Calculated properties

compound  space group  method  result
CoTi4Se8  C2/m  DFT-r2SCAN  mean Bader basin volume (Co) 11.7 Å³; mean Bader basin volume (Ti) 9.7 Å³; mean Bader basin volume (Se) 26.9 Å³
Mn3Sn  Pm-3n  DFT-r2SCAN  mean Bader basin volume (Mn) 14.5 Å³; mean Bader basin volume (Sn) 23.5 Å³
VMnSb  F-43m  DFT-r2SCAN  mean Bader basin volume (V) 13.8 Å³; mean Bader basin volume (Mn) 14.5 Å³; mean Bader basin volume (Sb) 28.2 Å³
K2Mn3F8  C2/m  r2SCAN+U  mean Bader basin volume (K) 20.0 Å³; mean Bader basin volume (Mn) 10.4 Å³; mean Bader basin volume (F) 16.6 Å³
C40H24N6O8Zn2  P-1  r2SCAN+rVV10  mean Bader basin volume (N) 14.6 Å³; mean Bader basin volume (H) 5.8 Å³; mean Bader basin volume (Zn) 11.2 Å³; mean Bader basin volume (C) 9.6 Å³; mean Bader basin volume (O) 16.7 Å³
La3PtSi3  C2/m  DFT-r2SCAN  mean Bader basin volume (La) 23.9 Å³; mean Bader basin volume (Pt) 27.1 Å³; mean Bader basin volume (Si) 23.9 Å³
Ba2Pd6SnB  R-3m  DFT-r2SCAN  mean Bader basin volume (Ba) 25.0 Å³; mean Bader basin volume (Pd) 20.9 Å³; mean Bader basin volume (Sn) 22.8 Å³; mean Bader basin volume (B) 7.2 Å³
Cu2Mg3(PO4)3  C2/c  r2SCAN+U  mean Bader basin volume (Cu) 13.9 Å³; mean Bader basin volume (Mg) 4.7 Å³; mean Bader basin volume (P) 2.7 Å³; mean Bader basin volume (O) 13.9 Å³
Sr2Au3Al  Fmmm  DFT-r2SCAN  mean Bader basin volume (Sr) 19.4 Å³; mean Bader basin volume (Au) 33.6 Å³; mean Bader basin volume (Al) 14.7 Å³
Co2GaAl  Fm-3m  DFT-r2SCAN  mean Bader basin volume (Co) 14.6 Å³; mean Bader basin volume (Ga) 11.7 Å³; mean Bader basin volume (Al) 5.1 Å³
AuSO4  Pbca  r2SCAN+rVV10  mean Bader basin volume (Au) 19.6 Å³; mean Bader basin volume (S) 3.6 Å³; mean Bader basin volume (O) 15.5 Å³
La3Pd4Ge2  C2/m  DFT-r2SCAN  mean Bader basin volume (La) 22.2 Å³; mean Bader basin volume (Pd) 23.8 Å³; mean Bader basin volume (Ge) 22.3 Å³